Computed values

- amorphous phase of GeSe2, reaction Se-Se + HBr → Se-Br + H-Se of one molecule with one Se-Se bond, at one 2.36 Å bond picked as typical, with the attacked Se bonded to 1 Ge and 1 Se, and the leaving Se to 1 Se and 1 Ge at an angle of 101° to the bond, in the product: r2SCAN+rVV10 (remark: a learned potential made the glass) distance of the leaving Se from the Se under attack 3.50 Å, distance between the attacked Se and the Br of the molecule 2.36 Å, separation between the incoming molecule's Br and the transferred H 4.96 Å, leaving Se–transferred H separation 1.49 Å